Calculated properties

With HSE06+D3, we obtain for a sheet of Mo2SSeTe2 in C2/m (1 layer) (remark: doubtful) an IP of 6.2 eV.

Calculations on the (001) surface plane of orthorhombic lead(II) chloride (thickness t = 5.0 Å) with HSE yield an IP of 8.1 eV.

With GGA-PBEsol, we obtain for the (010) surface of La2S3 in C2/m (18.9 Å film) an IP of 4.9 eV.

Calculations on an atomically thin sheet of In3Ga3SSe5 with BEEF-vdW yield an IP of 6.1 eV.

With HISS, we obtain for the (010) surface plane of RbKSe5 in Cm (thickness t = 21.0 Å) (remark: doubtful: the cells may differ in a second way, such as a distortion that only some of them made, so their differences needn't come from the stated change) an IP of 5.0 eV.

Calculations on the (11-20) surface plane of CsHgInCl6 in P312 (thickness t = 6.8 Å) with HISS yield an IP of 8.9 eV.

Calculations on a sheet of P in P-3m1 (1 layer) with r2SCAN+D3(BJ) yield an IP of 6.4 eV.

With r²SCAN, we obtain for the (10-11) surface plane of BaZn2Bi2 in P-3m1 (thickness t = 7.2 Å) an IP of 3.8 eV.

With r²SCAN, we obtain for the (010) surface plane of ordered Mg0.5Hg0.5S in Pmc21 (thickness t = 7.0 Å) an IP of 6.5 eV.

With HSE, we obtain for the (100) surface plane of NaH3ZnO3 in P42bc (thickness t = 10.7 Å) an IP of 6.5 eV.

With HSE, we obtain for the (100) surface plane of Ba4As2O in I4mm (thickness t = 10.1 Å) an IP of 2.2 eV.

With HSE, we obtain for the (010) surface plane of SrTaF7 in P21/m (thickness t = 14.4 Å) an IP of 10.8 eV.